r2SCAN with semicore states predicts that a Ga atom (bonded to 4 O at 1.79 to 1.90 Å) (the higher in coupling of 2 such) in underdense amorphous InGaZnO₄ of density 5.24 g/cm³ (defect-free, quenched sample 3) (remark: such values missed their lab check; a learned potential made the glass) has a ⁷¹Ga quadrupolar coupling constant C_Q of 16.1 MHz.

r2SCAN meta-GGA gives a Ga atom (bonded to 4 O; 3.95 Å from the defect) at an O vacancy (charge 0; the missing O was bonded to 2 In and 1 Ga; nearest metals Ga at 1.6 Å, In at 1.7 Å, In at 2.2 Å, Zn at 2.7 Å and Ga at 2.7 Å) in amorphous 1:3:2 indium-gallium-zinc oxide (remark: such values missed their lab check; a learned potential made the glass) a ⁷¹Ga quadrupolar coupling constant C_Q of 18.1 MHz and a η_Q of 0.33.

r2SCAN meta-GGA gives a Ga atom (bonded to 5 O at 1.83 to 2.28 Å) in Ga₂O₃ in the amorphous phase (defect-free, quenched sample 2) (remark: such values missed their lab check; a learned potential made the glass) a ⁷¹Ga quadrupolar coupling constant C_Q of -15.1 MHz and a η_Q of 0.80.